Computed values

| Compound | Symmetry | System | Method | Electron affinity χ [eV] | measured |
|---|---|---|---|---|---|
| (010)-oriented monoclinic AgBSe$_{2}$ surface | C2/c | 2 Se termination above Ag, from the bulk band edges | HSE06 | 3.69 | - |
| (001)-oriented triclinic Ag$_{2}$CdZn$_{3}$Ga$_{2}$S$_{8}$ surface | P1 | S termination above CdZn, from the bulk band edges | HSE06 | 3.98 | - |
| breyite (CaSiO3) | P-1 | (100) surface, ending in O (out of CaO) over O, Ca (out of CaO) and SiO, from the bulk band edges | r2SCAN | 2.22 | - |
| Sr2CuO3 | Immm | (001) surface, ending in O over Sr, from the bulk band edges | r2SCAN | 1.49 | - |
| Rb2NbF6 | P-3m1 | (01-11) surface, ending in 2 F over F, from the bulk band edges | r2SCAN | 2.89 | - |
| (011)-oriented monoclinic CsUO$_{2}$(SeO$_{3}$)Cl surface | P2$_{1}$/c | Cl termination above O, from the bulk band edges | r2SCAN | 4.88 | - |
| SrSnSiS4 | P21/m | (10-1) surface, ending in Sr over S, from the bulk band edges | r2SCAN | 2.84 | - |
| MoO3 | Cmcm | (010) surface, ending in 2 O over Mo, from the bulk band edges | HSE06 | 6.28 | MoO3 (Pnma): electron affinity 6.4 eV |